DFT results

When AgInSe2 (R-3m) is calculated with RPA@r2SCAN (remark: doubtful: it includes the strain energy of another functional's geometry), the ΔHf is -0.4 eV per atom. Experiment gives AgInSe2 (I-42d) a formation enthalpy of -241.8 kJ/mol, or -0.6265 eV/atom. We ran HSE06 on Li3NbO4 (I4/mmm) and found that its ΔHf is -2.5 eV per atom. We ran TM on AgSe2O5 (C2/c) (remark: doubtful: it includes the strain energy of another functional's geometry) and found that its ΔHf is -0.6 eV per atom. When UAsTe (P4/nmm) is calculated with r2SCAN-L (remark: doubtful: it includes the strain energy of another functional's geometry), the ΔHf is -1.0 eV per atom. When LaAu3Al2 (P6/mmm) is calculated with HSE06, the ΔHf is -0.7 eV per atom. When Pb4Sn3S7 (Imm2) is calculated with HSE06, the ΔHf is -0.5 eV per atom. When monoclinic LaTaO4 is calculated with HSE06 (remark: doubtful: it includes the strain energy of another functional's geometry), the ΔHf is -3.4 eV per atom. When MgIrRuMnC (Pmmm) is calculated with LDA (remark: not the ground state), the ΔHf is 0.0 eV per atom. When Pd3Ni3Ag2AuIn6 (R3) is calculated with HSE06, the ΔHf is -0.3 eV per atom. When HfZrS3Te (P3m1) is calculated with rev-vdW-DF2, the ΔHf is -1.5 eV per atom. When SbAsTe3 (C2/m) is calculated with r2SCAN+D4+SOC, the ΔHf is 0.0 eV per atom. We ran RPA@r2SCAN on Ga2AlN2P (Imm2) and found that its ΔHf is -0.6 eV per atom.